First-principles data

1. Pd₆As (No. 123): r²SCAN, at 300 K with vibrations volume at 300 K with vibrations by r2SCAN 15.80 Å³ per atom